fluorinated wurtzite ZnO(10-10), with 11.9 F per nm², reaction Zn* + 2 F* + 2 Hdmae(g) → Zn vacancy + Zn(dmae)2(g) + 2 HF(g) (dmae = 2-dimethylaminoethoxide) at a top Zn atom (originally bonded to 4 F and 1 O), 1.34 nm² cell by ωB97M-V//r²SCAN+rVV10 (remark: r2SCAN+rVV10 missed its lab check on which materials etch; the surface is metastable, as it has a lower form) -> overall reaction energy per atom removed 2.32 eV